Q: What does DFT (PBEsol) give for FeBe3 [P4/mmm] (remark: not the ground state)?
A: The DOS near EF (about ±0.4 eV) is 0.526 states/eV per atom and the largest local magnetic moment (spin contribution) is 1.000 μ_B.